{"compound": "F occupying the oxygen site in underdense a-InGaZnO4 (ρ = 5.24 g cm⁻³)", "system": "oxygen site, original nearest neighbors: Ga 1.82 Å, In 2.15 Å, In 2.19 Å", "method": "HSE06", "remark": "a learned potential made the glass; not checked against measurements; one site in one model", "Fermi level, counted upwards from the conduction band minimum, at which the ion takes two electrons and parts into a neutral O vacancy and a distant ion (charge +1) [eV]": 0.57}